Within HSE12s, a (100)-oriented film of MgBa<sub>2</sub>AsSb (about 10 Å thick (on the ordered crystal's own axes), with Sr for the outermost Ba) is found to have a calculated band gap of 1.21 eV.